First-principles data

A chromium substitutional on silicon (CrSi) in alpha-quartz SiO$_2$ in P3$_2$21 (charge 0, spin 1, about C2 symmetry, nucleus: O with 2 Si at 1.61 Å, 3.53 Å from the atom with the most spin, mean of 2 alike) was studied in r2SCAN on HSE06 geometries, where its quadrupole coupling eQVzz/h of ¹⁷O equals -5.16 MHz and its net spin on the atom (in its Voronoi cell) equals 0.001 electrons. Within r2SCAN on HSE06 geometries, an oxygen divacancy (VO–VO) in corundum (Al$_2$O$_3$) (charge +1, spin 1/2, about Ci symmetry, nucleus: O with 4 Al at 1.85 to 2.00 Å, 1.95 Å from the atom with the most spin, mean of 2 alike) is found to have a quadrupole coupling eQVzz/h of ¹⁷O of 2.77 MHz and a net spin on the atom (in its Voronoi cell) of 0.025 electrons. A hafnium vacancy defect (VHf) in baddeleyite-type HfO$_2$ (charge +1, spin 1/2, about C1 symmetry, nucleus: O with 2 O at 1.41 to 1.43 Å and 1 Hf at 2.68 Å, part of the defect, 3.16 Å from the atom with the most spin) was studied in r2SCAN on HSE06 geometries (remark: a lower, rearranged state exists; the state is in doubt), where its quadrupole coupling eQVzz/h of ¹⁷O equals 21.6 MHz and its net spin on the atom (in its Voronoi cell) equals 0.006 electrons.